* LaPtGa2Al (Imm2), (100) surface, 12.8 Å film: BEEF-vdW theoretical band gap 0.00 eV
* cubic perovskite BaNbO3 (Pm-3m, cubic), N dopant on an O site (N_O), substituted fraction x = 1/24: hybrid DFT (HSE06) (remark: doubtful) ΔE_sub 2.24 eV
* KMo2O2Cl7 (C2/c), Se substituting for Cl (site 4 of 4), 1 in 14: WC total magnetization of the cell 3 Bohr magnetons, highest spin moment of any atom 0.797 Bohr magnetons
* intermetallic Pt2Ni3Cu5 (P-6m2, hexagonal), Au dopant on a Pt site (Au_Pt), x_Au = 16.7%: DFT (PBEsol) (remark: doubtful) spin polarisation in the vicinity of the Fermi level -12.42 %, total magnetization of the cell 1.249 Bohr magnetons